| Formula | Symmetry | System | Method | Remark | Result |
|---|---|---|---|---|---|
| a-InGaZnO4 obtained at a quenching rate of 270 K ps⁻¹ | - | O atom (bonded to 1 In, 1 Ga and 1 Zn; 3.10 Å from the defect) at an O vacancy holding one H (charge +1; as H on metal; the missing O was bonded to 2 In, 1 Ga and 1 Zn; nearest metals Ga at 1.8 Å, Zn at 2.2 Å, In at 2.6 Å, In at 2.8 Å and Ga at 3.3 Å) | LAK on r2SCAN geometries | such values missed their lab check; a learned potential made the glass | ¹⁷O QCC (C_Q) 5.22 MHz |
| aqueous cleavage of the Si-O bond of SiF3-OSi(CH3)3 (a cluster model of a silylated oxide or low-k film) by H3PO4 | - | associative attack at 1 molar etchant, with 3 more water molecules included explicitly | r2SCAN-D4/SMD//B3LYP-D4 | this method missed its lab check | fourth transition-state free energy with respect to infinitely separated reactants (silicon–oxygen bond cleavage, 25 °C) 49.7 kJ mol⁻¹; Gibbs free energy change from the separated reactants to the product complex at 25 °C 30.6 kJ mol⁻¹ |
| solid Cu(C7H11N2)(C5H12Si) (C7H11N2 has SMILES CC([NH-])=CC1=NCCC1, C5H12Si has SMILES C=C[Si](C)(C)C) | - | molecular solid crystallizing in P21/c, primitive cell containing 4 formula units | rev-vdW-DF2 | this method missed its lab check on differences between like compounds; melting and decomposition are ignored; this method overstates metal-organics' vapor pressures, on average over tenfold; this functional's sublimation energies depend on the pseudopotentials | log₁₀[p_vap(25 °C)/Pa] -1.7; log₁₀[p_vap(50 °C)/Pa] -0.2; log₁₀[p_vap(100 °C)/Pa] 2.1; log₁₀[p_vap(150 °C)/Pa] 3.9; T_sub(P_vap = 1 Torr) 373 K |
| the gas-phase ion-pair formation e⁻ + FeF(CO) → FeF⁻ + CO⁺ + e⁻ | - | - | ωB97M-V//ωB97X-D3(BJ) | not checked against measurements | thermodynamic threshold energy at 0 K 13.90 eV |
| bare Si(001)-2×1 | - | band of the rock of AsH2 bonded to Si (one mode per cell) at the reacting site after the step AsH3(g) → AsH2* + H* (at the two atoms of one dimer (bare Si and bare Ge)), cell area 2.4 nm² | r2SCAN+rVV10 | not checked against measurements; this method's intensities are noisy on Si and Ge, and weak ones by twofold or more; the product may have lower forms | IIR per cell (E ⊥ surface) 2.7 km/mol |
| the gas-phase reaction Ru(C2H5)Cp(CO) + Si(OH)(NH2)3 → RuH(OSi(NH2)3)(C2H5)Cp(CO) | - | second reactant: a molecular model of a silanol on nitride; surface modeled: silicon nitride | transition-state theory with Eckart tunneling on ωB97M-V//ωB97X-D3(BJ) | not checked against measurements | log10 of the high-pressure-limit rate constant (cm³ molecule⁻¹ s⁻¹) at 100 °C -28.3; log10 of the high-pressure-limit rate constant (cm³ molecule⁻¹ s⁻¹) at 200 °C -25.8; log10 of the high-pressure-limit rate constant (cm³ molecule⁻¹ s⁻¹) at 300 °C -24.1; log10 of the high-pressure-limit rate constant (cm³ molecule⁻¹ s⁻¹) at 400 °C -22.9 |
| ordered PtCd0.5Zn0.5 | P4/mmm | r²SCAN geometry | HSE06 + Boltzmann transport with a constant mean free path | the same calculation in r2SCAN missed its lab check | apparent charge-carrier density from the modulus of the mean Hall constant at 295 K 4.86 ×10²² cm⁻³; Hall mobility μH at 295 K per nanometer of mean free path 1.07 cm²/(V s) |
| surface reaction BH3_ads → BH2_ads + H_ads on Mo(110) with 10.7 × 10¹⁴ cm⁻² of preadsorbed F | - | surface cell area 1.12 nm² | harmonic transition-state theory on optB88-vdW//rev-vdW-DF2 | the same calculation in rev-vdW-DF2 missed its lab check on clean surfaces' barriers; the layer rearranges into a higher form than its reference, and a lower one may exist; the layer has a lower arrangement that the search missed | decadic logarithm of the forward rate coefficient in s⁻¹ at 200 °C 11.7; decadic logarithm of the forward rate coefficient in s⁻¹ at 300 °C 11.9; decadic logarithm of the forward rate coefficient in s⁻¹ at 400 °C 12.1; lg(k_rev/s⁻¹) at 300 °C, site-normalised, unit coverages 9.1 |
| otherwise clean (10-10)-oriented Al0.5Ga0.5N surface | - | reaction H* + H* → H2(g) (recombinative desorption) at two bonded surface atoms (Ga-H and N-H), 1.27 nm² surface cell | transition-state theory on HSE06-D3(BJ)//r2SCAN+rVV10 | r2SCAN+rVV10 missed its lab check on barriers; one random arrangement of the alloy | decadic logarithm of the kinetic constant for passing over the barrier, k in s⁻¹, at 700 °C 1.0; decadic logarithm of the kinetic constant for passing over the barrier, k in s⁻¹, at 900 °C 3.2; decadic logarithm of the kinetic constant for passing over the barrier, k in s⁻¹, at 1100 °C 4.7 |
| interstitial O in amorphous In-Ga oxide (In:Ga = 3:1) | - | at a site where it rests at charge 0 as a peroxide ion, with O bonded to In at 2.18 Å, In at 2.20 Å, In at 2.37 Å, and O bonded to Ga at 2.14 Å, In at 2.19 Å, Fermi level at the conduction band minimum, against ½O2 | r2SCAN meta-GGA | a learned potential made the glass; not checked against measurements, and a related check on crystals missed; a single hole may be bound too weakly; one site in one model | formation energy in charge state -1 1.10 eV |
| aqueous conversion of [Mn(C2H4O7P2)(H2O)4]²⁻ (octahedral, sextet, ligand bound by 2 phosphoryl O, protonated at alcohol O) to [Mn(C2H5O7P2)(OH)(H2O)2]²⁻ (trigonal bipyramidal, sextet, ligand bound by 2 phosphoryl O, protonated at alcohol O and phosphoryl O) | - | balanced by liquid water; ligand, in any protonation state: 1-hydroxyethane-1,1-diphosphonate | ωB97M-V/SMD//B3LYP-D4 with no outer waters | not checked against measurements | ΔG° at 25 °C 11.4 kJ mol⁻¹ |
| otherwise H-terminated GaN(0001) under −1.5% in-plane strain | - | reaction NH2* + H* → NH3(g) (recombinative desorption) at two neighbouring top atoms (Ga-NH2 and Ga-H), θ_H = 0.75 ML, cell area 1.02 nm² | HSE06-D3(BJ)//r2SCAN+rVV10 | not checked against measurements; the surface rearranged as it relaxed | reaction energy ΔEr to the isolated products 3.03 eV; pre-desorption reaction energy (to adsorbed products) 1.28 eV; ΔE_des of the gaseous product 1.74 eV |
| Ga2O3 in the amorphous state | - | O atom (bonded to 3 Ga; 2.43 Å from the defect) at an O vacancy holding two H (charge +2; as one H on metal and a hydroxyl; the missing O was bonded to 4 Ga; nearest metals Ga at 1.8 Å, Ga at 2.1 Å, Ga at 2.2 Å, Ga at 2.4 Å and Ga at 3.3 Å) | r2SCAN meta-GGA | such values missed their lab check; a learned potential made the glass | ¹⁷O QCC (C_Q) 4.29 MHz; asymmetry parameter of the nuclear quadrupole interaction 0.61 |
| an extra K atom in hydrogenated amorphous silicon carbonitride (SiCN:H) with 21% H | - | charge +1, mean over cells | HSE06 on r2SCAN geometries | not checked against measurements; the glass is a bond-switching model; the guest binds to a flaw of the glass in some cells; a lower path may be missing | Em for migration 10 Å away from the lowest-energy site 2.67 eV |
| gaseous Al(CF3)2 | - | name: bis(trifluoromethyl)aluminium | ωB97M-V without VV10//ωB97X-D3(BJ) | not checked against measurements | mean static electronic polarizability volume α′ 9.74 Å³ |
| Cu2O(100) surface bearing 5.6 bridging OH groups per nm², representing the native oxide of copper | - | bis(cyclopentadienyl)dihydridomolybdenum adsorbed, 10 Pa gas pressure, 1.43 nm² cell | transition-state theory on HSE06-D3(BJ)//r2SCAN+rVV10 | not checked against measurements | common logarithm of the fraction of sites occupied by the intact molecule at equilibrium at 250 °C, disregarding reactions -2.6 |
| MgO with the sodium chloride structure | - | (001) thin film commensurately strained to VN, film space group I4/mmm | DD-PBE0 on r2SCAN+rVV10 geometries | not checked against measurements | calculated energy band gap 8.42 eV |
| zircon-type HfSiO4 | - | complex formed by an O vacancy defect and an interstitial H atom, charge -2, spin 1/2, about C1 symmetry, nucleus: Hf with 1 H at 1.86 Å and 6 O at 2.20 to 2.64 Å, with the most spin | DD-PBE0 on HSE06 geometries | hardly checked against measurements for such a metal; the orbital term is left out, and may be large; the isotropic part lacks core polarization | ¹⁷⁷Hf isotropic hyperfine parameter a_iso -42.0 MHz; ¹⁷⁷Hf anisotropic hyperfine parameter b (A∥ = a + 2b) -9.39 MHz |
| Cl on O's site in amorphous In-Ga-Zn oxide (In:Ga:Zn = 1:2:1) | - | charge +1, as a chloride ion, with Cl bonded to Ga at 2.27 Å, In at 2.49 Å, Zn at 2.65 Å | r2SCAN meta-GGA | a learned potential made the glass | highest harmonic wavenumber of the defect with the host atoms frozen 294 cm⁻¹; net atomic charge of that Cl from Bader analysis -0.60 e |
| gaseous YMeCl2 | - | name: dichloro(methyl)yttrium | binary-encounter-Bethe (BEB) theory on Hartree-Fock orbitals with an ωB97M-V threshold | not checked against measurements; Hartree-Fock's electronic state may differ from DFT's | total EI cross section (70 eV) 13.6 Å²; total EI cross section (100 eV) 13.0 Å²; total EI cross section (200 eV) 10.1 Å²; total EI cross section (500 eV) 5.80 Å²; total EI cross section (1000 eV) 3.49 Å² |
| the gas-phase reaction AlMe2(NHEt) → AlHMe2 + HN=CHMe | - | - | CCSD(T)//PBE0-D3(BJ) | not checked against measurements | reaction enthalpy at 298 K 184.1 kJ mol⁻¹ |
| Si–Si scission by OH⁻(aq) at Si(OH)F-Si in a Si(100) cluster model (edge site, H-terminated Si10 cage) | - | associative attack at 1 molar etchant, with 3 more water molecules included explicitly | r2SCAN-D4/SMD//B3LYP-D4 | this method missed its lab check | largest free energy barrier at 25 °C measured from the reactants or any preceding minimum 61.7 kJ mol⁻¹; log₁₀(k_TST/s⁻¹) per bond (25 °C, [etchant] = 1 M) 2.0 |
| bare (10-10) facet of hexagonal wurtzite ZnO | - | surface Zn atom (bonded to 3 O, and to O of the adsorbate; 0.1 Å above the adsorbate-free surface's top heavy atom; one of 2 alike) beside the adsorbed product of the step MoO2Cl* → MoO2* + Cl* (earlier: MoO2Cl2 dissociates at its bond to Cl), θ = 0.75 nm⁻² | HSE06 ΔSCF on r2SCAN+rVV10 geometries | its lab check passed, but had no case like this; the product may have lower forms | Zn 2p3/2 chemical shift referenced to the substrate's own Zn 2p3/2 line -0.10 eV |
| gas-phase reaction B2H6 → 2 BH3 | - | - | ωB97M(2)//PBE0-D3(BJ) | not checked against measurements | Δ_dissH(298 K) 167.3 kJ mol⁻¹ |
| hydroxylated Y2O3 (bixbyite) (111), 3.1 bridging OH/nm^2 | - | reaction O-H* + HfCl4 → O-HfCl3* + HCl (first ligand exchange), 1.94 nm² surface cell | ωB97M-V//r2SCAN+rVV10 | r2SCAN+rVV10 missed its lab check on barriers; a barrierless path may exist; a lower path may exist; other bonds change too; the saddle may be that of another motion | reverse barrier from the adsorbed products 0.03 eV; overall activation energy, largest rise from any state to a later one, with desorption included 2.05 eV |
| adlayer of SiCl on the Si-terminated (111) surface of NiSi2 | - | surface cell area 1.15 nm² | rev-vdW-DF2 | the surface itself rearranges | Φ(θ = 6.9 nm⁻²) 5.29 eV; layer-averaged Bader charge of the adsorbates at a surface density of 6.9 nm⁻² 0.08 e; Φ(θ = 7.8 nm⁻²) 5.26 eV; layer-averaged Bader charge of the adsorbates at a surface density of 7.8 nm⁻² 0.05 e |
| OH-terminated Cu2O(100) (5.6 bridging groups per nm², a model for native Cu oxide) relative to methyl-terminated amorphous SiO2 (2.8 Si-CH3 and 1.4 OH per nm², a model for SiOCH) | - | initial uptake of bis(ethylcyclopentadienyl)ruthenium after the inhibitor acetylacetone (enol) (100 Pa; a layer with a one-molecule gap in each cell wherever it stays), precursor pressure of 10 Pa | transition-state theory on rev-vdW-DF2//r2SCAN+rVV10 (no better than guessing on published processes) | this method missed its lab check on sticking probabilities; first steps on ideal surfaces, not a film's selectivity; one patch of a glass that a learned potential made; the limits are for a further step that takes 1 s or no time; the slab may have a lower form; this approach missed its lab check on selectivity; uptake on SiOCH may be too high; uptake on oxidised Cu may be too low | lower-bound estimate of the decadic logarithm of the uptake-rate ratio of oxidised Cu to SiOCH at 150 °C 5.4; upper limit of the common logarithm of the ratio of the uptake rate on oxidized copper to that on SiOCH at 150 °C 8.3 |
| 4H-SiC | P6_3mc | complex formed by Sc replacing Si and interstitial C, 4H polytype, charge -2, Cs symmetry, local vibrational mode: the 3rd highest of 3, in a phonon gap | r2SCAN meta-GGA | its lab check passed, but had no case like this | harmonic vibrational frequency shift on substituting ¹³C for the defect's ¹²C -4.2 cm⁻¹ |
| amorphous In-Ga-Zn oxide (In:Ga:Zn = 2:1:2) | - | In atom (bonded to 5 O and 1 H; to 6 O without the defect; 2.19 Å from the defect) at an O vacancy holding one H (charge -1; as H on metal; the missing O was bonded to 2 In and 2 Zn; nearest metals In at 2.2 Å, In at 2.2 Å, Zn at 2.5 Å, Zn at 2.9 Å and Zn at 3.0 Å) | HSE06 on r2SCAN geometries | such values missed their lab check, which had only other elements; a learned potential made the glass; it may ionize in a larger cell; metals trap two of the electrons, and in HSE06 such forms are almost never as stable as charge +1; includes a lasting rearrangement of the glass | nuclear quadrupole interaction constant C_Q(¹¹⁵In) -257 MHz |
| TiO2:Zn (α-PbO2 structure, 1 Zn_Ti and 1 V_O in the 8-f.u. cell) | - | fully optimized lattice, most stable atomic arrangement found | DFT-LDA | the same calculation in r2SCAN+rVV10 missed its lab check; these methods wrongly put other TiO2 phases below rutile; the α-PbO2-type cell's phonons weren't tested | ΔE_tot w.r.t. the rutile-type phase 5.2 meV per formula unit |
| wurtzite AlN with Mg on 25% of the cation sites and Ta on 12.5% of the cation sites | - | (0001) film at -1% biaxial strain, one quasi-random Al30Mg12Ta6N48 cell, single domain | DFT-LDA | not checked against measurements | C11 310 GPa; C12 143 GPa; C13 118 GPa; C33 245 GPa; C44 84 GPa |
| (Ca, Ti)-codoped w-AlN with Ca on 16.7% and Ti on 16.7% of cation sites | - | (0001) film, equibiaxial strain -2%, one SQS realization, cell contents Al32Ca8Ti8N48 | r2SCAN+rVV10 | not checked against measurements | κ⊥ (static, perpendicular to c, fixed strain) 9.92; static dielectric constant along c at fixed strain 12.16 |